Simulation summary

r2SCAN+rVV10 predicts that ThGeS (I4/mmm) has a volumetric mass density of 8.37 g/cm3, an energy relative to the most stable decomposition products of -103 meV per atom, a cohesion energy of 6.11 eV/atom and an electronic DOS g(E_F) of 0.22 per eV per atom. Experimentally, ThGeS (tetragonal, P4/nmm) has a density of 8.32 g/cm³ (powder, directly measured density).

DFT (r2SCAN) predicts that CaHf3N4 (Pm-3m) has a volumetric mass density of 10.93 g/cm3, an energy relative to the most stable decomposition products of 95 meV per atom, a cohesion energy of 6.82 eV/atom and an electronic DOS g(E_F) of 0.18 per eV per atom.

DFT (r2SCAN) gives DyGa (Cmcm) a volumetric mass density of 8.16 g/cm3, an energy relative to the most stable decomposition products of -39 meV per atom and an electronic DOS g(E_F) of 0.55 per eV per atom.

DFT (r2SCAN) gives La2ZrS5 (Pnma) a volumetric mass density of 4.95 g/cm3, an energy relative to the most stable decomposition products of -52 meV per atom and a cohesion energy of 5.84 eV/atom. As measured, it has a density of 5.065 g/cm³ (X-ray).

r2SCAN+rVV10 gives In7GaSb8 (F-43m) a volumetric mass density of 5.66 g/cm3, an energy relative to the most stable decomposition products of 7 meV per atom and a cohesion energy of 2.94 eV/atom.

DFT (r2SCAN) predicts that La7Pt3 (P6_3mc) has a volumetric mass density of 8.43 g/cm3, an energy relative to the most stable decomposition products of -22 meV per atom, a cohesion energy of 5.30 eV/atom and an electronic DOS g(E_F) of 0.99 per eV per atom.

DFT (r2SCAN) predicts that VAl (Cmmm) has a volumetric mass density of 4.45 g/cm3, a cohesion energy of 4.44 eV/atom and an electronic DOS g(E_F) of 0.37 per eV per atom.

DFT (r2SCAN) predicts that calcium pyrovanadate (P-1) has a volumetric mass density of 3.38 g/cm3, an energy relative to the most stable decomposition products of -46 meV per atom and a cohesion energy of 6.05 eV/atom.

r2SCAN+rVV10 predicts that AgSbTe (C2/m) has a volumetric mass density of 7.10 g/cm3, an energy relative to the most stable decomposition products of 50 meV per atom, a cohesion energy of 2.85 eV/atom and an electronic DOS g(E_F) of 0.21 per eV per atom.

DFT (r2SCAN) predicts that half-Heusler MnAuSn has a volumetric mass density of 9.62 g/cm3, an energy relative to the most stable decomposition products of -26 meV per atom, a cohesion energy of 3.54 eV/atom and an electronic DOS g(E_F) of 0.28 per eV per atom.

r2SCAN+rVV10 gives AlTaO4 (Pbcn) a volumetric mass density of 7.56 g/cm3, an energy relative to the most stable decomposition products of -34 meV per atom and a cohesion energy of 7.18 eV/atom. When it is measured, the density is 7.47 g/cm³ (alumotantite).

rev-vdW-DF2 predicts that TlSrI3 (Cmcm) has a volumetric mass density of 5.27 g/cm3 and an energy relative to the most stable decomposition products of 11 meV per atom.